Computed values

Nb(110) with 0.8×10¹⁴ F/cm² on its terrace, etch step *NbO + *F → NbOF(g) (the Nb is an adatom, and takes F from the terrace), 1.23 nm^2 surface supercell by RPBE//r2SCAN+rVV10 (remark: not checked against measurements; the open-shell product is less sure) => E_des of the gaseous product 3.66 eV, energy cost of releasing the gaseous product from its lowest adsorbed form found 4.07 eV
transition state for F penetration into the Cu(111) surface, F coverage 2.0 × 10¹⁴ cm⁻², lowest-energy adsorption site ↔ lowest-energy subsurface site no deeper than 2.15 Å by rev-vdW-DF2 => max. host atom displacement 1.26 Å, host deformation energy 1.55 eV
O substituting for Se beside an empty Se site in the other Se sublayer of an unsupported 2H-MoSe₂ monolayer by r2SCAN+rVV10 (remark: a lower bound, as the guest's own compounds aren't counted; not checked against measurements) => defect formation energy in the neutral charge state, Mo-rich limit, O₂ gas as the O reservoir -0.96 eV, defect formation energy in the neutral charge state, Se-rich limit, O₂ gas as the O reservoir 1.08 eV
amorphous phase of InGaZnO₄ (270 K/ps quench), O atom (bonded to 1 Ga and 3 Zn; 2.97 Å from the defect) at interstitial H (charge -1; as H on metal; nearest metals Zn at 1.7 Å, In at 1.9 Å, Zn at 2.6 Å, Ga at 2.8 Å and Ga at 3.0 Å) by LAK on r2SCAN geometries (remark: such values missed their lab check; a learned potential made the glass; usually not the lowest form at this charge) => C_Q(¹⁷O) -3.39 MHz
a-Al₂O₃ (7.2 OH/nm²), tetrakis(dimethylamido)hafnium adsorbed on a full inhibitor layer of aniline (bound by aniline + OH* → C6H6N* + H2O; 4.5 per nm²), less one molecule per cell,, simulation cell cross-section 1.11 nm² by transition-state theory on HSE06-D3(BJ)//r2SCAN+rVV10 (remark: not checked against measurements; one patch of a glass that a learned potential made; the slab has a lower form; with estimated vibrations) => Arrhenius activation energy of molecular desorption at 250 °C 0.73 eV, log10 of the molecular desorption rate constant in s⁻¹ at 150 °C 10.4, log10 of the molecular desorption rate constant in s⁻¹ at 250 °C 12.1
SiH₂Cl₂ on the bare tungsten (110) surface, coverage 0.88 × 10¹⁴ cm⁻², molecular state by r2SCAN+rVV10 (remark: at best metastable, as a reacted form is lower in r2SCAN+rVV10) => total Bader charge summed over the adsorbate atoms, net of nuclear charge -0.87 e, ΔΦ 0.06 eV
cobalt metal in P6₃/mmc, no. 194, decohesion at a (0001) layer of gallium atoms substituting for cobalt, Γ_Ga = 4.78 nm⁻² (1 per 4 primitive 2D cells), cell charge q = 0, cleaved between atomic planes spaced by 1.98 Å by r2SCAN+rVV10 on rescaled PBEsol geometries (remark: the same calculation in PBEsol missed its lab check) => segregation energy per Ga atom from the bulk to the relaxed fracture surface (negative for an embrittler) -0.99 eV, relative change in relaxed work of separation with respect to the pure crystal -14.7 %
monoclinic ZrO₂ (P21/c) with uncompensated O vacancies on 3.12% of O sites, epitaxially constrained to the polar phase's 0% biaxially strained (001) plane, in its own most stable orientation, Zr₃₂O₆₂ cell by GGA-PBEsol (remark: not checked against measurements) => direction-averaged clamped-strain static permittivity 21.3, clamped out-of-plane static dielectric constant with the long axis normal to the film and the 2-fold axis in-plane 17.3, mean electronic dielectric constant 6.15, smallest principal component of the clamped static dielectric tensor 17.1, ε_2^S (static, ε_1^S ≤ ε_2^S ≤ ε_3^S, principal values) 22.8, largest principal low-frequency dielectric constant, clamped (fixed strain) 23.9
amorphous oxide with a metal composition of In:Ga:Zn = 2:1:2, Ga atom (bonded to 4 O; 2.49 Å from the defect) at interstitial H (charge -1; as a hydroxyl; nearest metals Zn at 2.4 Å, Ga at 2.5 Å, Ga at 2.6 Å, In at 2.8 Å and Ga at 2.8 Å) by LAK on r2SCAN geometries (remark: such values missed their lab check; a learned potential made the glass; the structure isn't a minimum in HSE06; it may ionize in a larger cell; metals trap two of the electrons, and in HSE06 such forms are almost never as stable as charge +1; includes a lasting rearrangement of the glass) => C_Q(⁷¹Ga) -12.6 MHz
pristine Pt(111), reaction [C6H7N]* + Ru(tmm)(CO)3 → [C6H7N]Ru(tmm)(CO)2* + CO (Ru(tmm)(CO)3 = tricarbonyl(trimethylenemethane)ruthenium) at a full inhibitor layer of aniline (bound by aniline → aniline*; 1.8 per nm²), simulation cell cross-section 1.67 nm² by rev-vdW-DF2//r2SCAN+rVV10 (remark: not checked against measurements; the separated products may be too high) => energy of the separated products relative to the separated reactants 0.54 eV
H at the Σ3 (110) twist grain boundary in bcc Mo, most stable interstitial site, one solute atom per 0.84 nm² by r²SCAN (remark: this method missed its lab check) => solute segregation energy, referenced to an interstitial site in bulk Mo (negative values favour segregation) -0.56 eV
hexafluorobutadiene adsorbed on β-Si3N4(0001) with 6.0 F and 6.0 NH per nm², coverage 0.67 × 10¹⁴ cm⁻², molecular state by r2SCAN+rVV10 => shortest nonbonded F···H distance between adsorbate F and surface H 2.35 Å, largest-magnitude change in C-F bond length on adsorption (signed) 0.017 Å